[Boltzmann equation in PET-MAD, on a structure that the potential relaxed and DFT didn't] BeScTiBO6 [R3], temperature: 300, grain: 20: MLIP-BTE fraction of phonon thermal conductivity arising from intermode tunneling at 300 K = 3.68 %, four-phonon scattering rate normalized to the total rate for heat-carrying phonons at 300 K (BTE with MLP force constants) = 3.7 %, phonon mean-free-path at a normalised accumulated thermal conductivity of 0.5 at 300 K (Peierls–Boltzmann equation, ML interatomic potential) = 24.2 nm, lattice thermal conductivity κa at 300 K (Boltzmann transport, ML potential) = 10.58 W/(m K), κ_lat along the b axis at 300 K from the phonon Boltzmann equation with a machine-learned potential = 10.58 W/(m K), lattice contribution to the c-axis thermal conductivity at 300 K from Boltzmann transport theory with a machine learning potential (MLP) = 8.80 W/(m K)
[Boltzmann equation in PET-MAD, on a structure that the potential relaxed and DFT didn't] Cs8TlPb6BiO12 [No. 146], temperature: 300: MLIP-BTE fraction of phonon thermal conductivity arising from intermode tunneling at 300 K = 33.43 %, four-phonon scattering rate normalized to the total rate for heat-carrying phonons at 300 K (BTE with MLP force constants) = 10.1 %, phonon mean-free-path at a normalised accumulated thermal conductivity of 0.5 at 300 K (Peierls–Boltzmann equation, ML interatomic potential) = 20.0 nm, lattice thermal conductivity κa at 300 K (Boltzmann transport, ML potential) = 0.61 W/(m K), κ_lat along the b axis at 300 K from the phonon Boltzmann equation with a machine-learned potential = 0.61 W/(m K), lattice contribution to the c-axis thermal conductivity at 300 K from Boltzmann transport theory with a machine learning potential (MLP) = 0.64 W/(m K)